Compound & Symmetry & System & Theory & Remark & Result & experiment \\
\hline
GaAlO3 & R32 & (01-15) surface & r2SCAN & - & surface energy γ 1.9 J/m^2 & - \\
fcc elemental cerium & - & nonmagnetic calculation & r2SCAN & - & density 9.17 g cm⁻³; cohesive energy Ec 3.97 eV atom⁻¹; density of states at the Fermi level 1.586 per eV per atom & Ce (cubic): density 6770 kg/m³ (293 K); Ce (fcc, Fm-3m): cohesive energy 4.32 eV per atom \\
Ca2BN & C2/m & - & r2SCAN & - & bulk modulus 44 GPa & - \\
CaCdO2 & Pnma & - & r2SCAN & - & net spin moment 0.0 Bohr magnetons per atom & - \\
Ga2As2Te5 & P-3m1 & - & rev-vdW-DF2 & - & formation energy -0.1 eV atom⁻¹ & - \\
Sc5Co & Cmcm & - & r2SCAN & - & average volume per atom 22 Å3/atom & - \\
NaDyW2O8 & I-4 & - & HSE06 & 4f levels left out & computed VBM–CBM gap 5.5 eV & - \\
Sr3MgCd3 & C2/m & - & r2SCAN+rVV10 & - & average volume per atom 33 Å3/atom & - \\
Ca2CuGa & P2_1/m & - & PBEsol & - & net spin moment 0.0 Bohr magnetons per atom & - \\
In6MoO12 & R-3 & - & r2SCAN & - & density 6.94 g cm⁻³; decomposition energy ΔEd (compound minus competing phases) 32 meV/atom; cohesive energy Ec 4.72 eV atom⁻¹ & - \\
Cs4RhO5 & P21/m & - & r2SCAN & - & density 5.07 g cm⁻³; cohesive energy Ec 3.43 eV atom⁻¹ & - \\
Cu3GeS4 & I-42m & - & r2SCAN+rVV10 & - & net spin moment 0.0 Bohr magnetons per atom & - \\
PdTl2 & I4/mcm & (110) facet & r2SCAN & - & surface energy γ 0.5 J/m^2 & - \\
Ba2ZnO3 & C2/c & - & r2SCAN+rVV10 & - & formation energy -2.5 eV atom⁻¹ & - \\
MgAu2Ga & P63/mmc & (21-30) surface & r2SCAN+rVV10 & - & vacuum work function 4.4 eV & - \\
GdTe3 & Cmcm & - & r2SCAN+rVV10 & - & interlayer sliding barrier 3.99 meV Å⁻² & - \\
Ba8La4O11N & Pmm2 & - & r2SCAN & - & average volume per atom 20 Å3/atom & - \\
chalcopyrite lithium indium ditelluride & - & - & r2SCAN+rVV10 & - & average volume per atom 33 Å3/atom & - \\
Bi3SbSe6 & P21/m & - & r2SCAN+D4 & - & modulus of rigidity (G) 10 GPa; E 27 GPa & - \\
Cu16Cd7MnSi8S32 & Cm & - & HSE06 & - & computed VBM–CBM gap 2.4 eV & - \\
YTa3C4 & R-3m & - & r2SCAN & - & modulus of rigidity (G) 202 GPa; E 486 GPa & - \\
Ba3OsN3 & P6_3/m & - & r2SCAN & - & density 6.58 g cm⁻³; decomposition energy ΔEd (compound minus competing phases) -104 meV/atom; cohesive energy Ec 4.79 eV atom⁻¹ & - \\
SrCdSbH & P3m1 & (0001) surface & r2SCAN+rVV10 & - & surface energy γ 0.7 J/m^2 & - \\
InGa2Te3 & C2/m & - & r2SCAN & - & ion-clamped dielectric constant (r²SCAN) 8.73 & - \\
Ti3Ni12Ga & P-6m2 & - & r2SCAN & the magnetic order is undecided & maximum on-site magnetic moment 0.13 μB; saturation magnetic polarisation Js 0.04 T; magnitude of the spin polarization at the Fermi level 74 % & - \\
Zn3BeTe4 & I-42m & - & r2SCAN with spin-orbit coupling & - & linear spin-splitting coefficient at the conduction band minimum (r2SCAN) 0.25 eV Å; Rashba contribution to the spin texture at the conduction band edge (r2SCAN) 100 %; uniaxial spin fraction at the CB edge (r2SCAN) 50 %; r2SCAN overall share of conduction-band-edge spins along a single axis 50 %; valence-band-edge valley splitting calculated with r²SCAN 0.000 meV & - \\
spinel CuCr2Te4 & - & (100) facet & RPBE & - & DFT-RPBE adsorption energy E_ads of H 0.17 eV; DFT-RPBE adsorption energy E_ads of Cl -0.38 eV; RPBE adsorption energy difference E_ads(H) − E_ads(Cl) 0.55 eV & - \\
Nd2S3 & Pnma & (013) surface & band alignment (HSE06, as a correction to r2SCAN+rVV10) & about 1.7 eV less on a face of like energy & HSE06 driving force for photocatalytic H₂ evolution at pH 7 0.02 eV & - \\
IrS4 & P2_1/m & - & r2SCAN+rVV10 & - & bulk modulus 42 GPa & - \\
Hf3GeN2 & P63/mmc & - & r2SCAN & - & crystal elongation from the Wulff construction 1.31; ECS flatness 1; Wulff area ratio A_{hkl}/A_total for the dominant form 64 %; area-averaged γ of the equilibrium crystal shape (ECS) 1.78 J/m^2; nanoparticle formation energy (size 5 nm) -1.214 eV atom⁻¹; particle sphericity from the Wulff construction 0.93 & - \\
CaY3 & P-6m2 & - & r2SCAN+rVV10 & the magnetic order is undecided & maximum on-site magnetic moment 0.33 μB; saturation magnetic polarisation Js 0.02 T; magnitude of the spin polarization at the Fermi level 21 %; ferromagnetic stabilization energy relative to the lowest competing magnetic order -8 meV per magnetic atom & - \\
UNb2O7 & Cmcm & (001) surface & r2SCAN & - & vacuum work function 4.6 eV & - \\